Computed values

1. two-atom system of uncharged Pd and Ag in free space, most stable electronic state found: scalar-relativistic r2SCAN highest occupied molecular orbital (HOMO) energy at r = 0.8 Å -6.06 eV, highest occupied molecular orbital (HOMO) energy at r = 0.9 Å -5.96 eV, highest occupied molecular orbital (HOMO) energy at r = 1 Å -5.00 eV, highest occupied molecular orbital (HOMO) energy at r = 1.1 Å -5.77 eV, highest occupied molecular orbital (HOMO) energy at r = 1.2 Å -4.63 eV, highest occupied molecular orbital (HOMO) energy at r = 1.3 Å -4.24 eV
2. FeSi-type ruthenium monosilicide in P213, Zn_i: r2SCAN with HSE06 band edges (remark: a lower state may be missing; a further charge may be stable; this method missed its lab check) highest stable defect charge state 2 e, lowest thermodynamically stable charge state 0.00 e